r2SCAN run on diamond cubic Si (Fd-3m), Pt on Si's site next to interstitial H, charge 0, Cs symmetry, atom: the defect's H, with 1 Pt as neighbours finished: on-site force constant (stiffest axis, with all other atoms held) = 14.6 eV/Å², on-site force constant (middle axis, with all other atoms held) = 1.15 eV/Å², on-site force constant (softest axis, with all other atoms held) = 1.13 eV/Å², harmonic zero-point energy with H less that with D = 56 meV